crystal, symmetry, method, result
BaCu₂GaSe₄, I4̄2m, r²SCAN, main component V_zz of the EFG tensor at Ba -1.09 ×10²¹ V/m²; EFG asymmetry (Ba) 0.00; absolute value of eQV_zz/h at the barium nucleus 6.22 MHz; Ba NQR frequency ν_NQR (highest line) 3.11 MHz; main component V_zz of the EFG tensor at Cu 1.21 ×10²¹ V/m²; EFG asymmetry (Cu) 0.00
AlNiPt, I4mm, r²SCAN, main component V_zz of the EFG tensor at Ni -0.28 ×10²¹ V/m²; EFG asymmetry (Ni) 0.00; absolute value of eQV_zz/h at the nickel nucleus 1.09 MHz; Ni NQR frequency ν_NQR (highest line) 0.545 MHz; main component V_zz of the EFG tensor at Al 0.06 ×10²¹ V/m²; EFG asymmetry (Al) 0.00
As₂LaMnRu, I4̄m2, r²SCAN, main component V_zz of the EFG tensor at La -1.45 ×10²¹ V/m²; EFG asymmetry (La) 0.39; absolute value of eQV_zz/h at the lanthanum nucleus 7.23 MHz; La NQR frequency ν_NQR (highest line) 1.53 MHz; main component V_zz of the EFG tensor at Mn 3.08 ×10²¹ V/m²; EFG asymmetry (Mn) 0.18
Al₃Sr, P6₃/mmc, r²SCAN, main component V_zz of the EFG tensor at Sr -1.23 ×10²¹ V/m²; EFG asymmetry (Sr) 0.00; absolute value of eQV_zz/h at the strontium nucleus 9.05 MHz; Sr NQR frequency ν_NQR (highest line) 1.51 MHz; main component V_zz of the EFG tensor at Al -0.35 ×10²¹ V/m²; EFG asymmetry (Al) 0.84
Cd₂Cl₇InRb₂, I4/mmm, r²SCAN+rVV10, main component V_zz of the EFG tensor at Rb -1.86 ×10²¹ V/m²; EFG asymmetry (Rb) 0.00; absolute value of eQV_zz/h at the rubidium nucleus 6.01 MHz; Rb NQR frequency ν_NQR (highest line) 3.00 MHz; main component V_zz of the EFG tensor at Cd -2.51 ×10²¹ V/m²; EFG asymmetry (Cd) 0.00
Hf6Ni2N, C2/m, r²SCAN, main component V_zz of the EFG tensor at Ni 5.88 ×10²¹ V/m²; EFG asymmetry (Ni) 0.69; absolute value of eQV_zz/h at the nickel nucleus 23.0 MHz; Ni NQR frequency ν_NQR (highest line) 12.4 MHz; main component V_zz of the EFG tensor at N -0.45 ×10²¹ V/m²; EFG asymmetry (N) 0.23
AtBr₅La₂, Pm, r²SCAN+rVV10, main component V_zz of the EFG tensor at At 18.7 ×10²¹ V/m²; EFG asymmetry (At) 0.64
AcPaPb₂Se₆, R3, r²SCAN+rVV10, main component V_zz of the EFG tensor at Ac 9.30 ×10²¹ V/m²; EFG asymmetry (Ac) 0.00; main component V_zz of the EFG tensor at Pa 2.05 ×10²¹ V/m²; EFG asymmetry (Pa) 0.00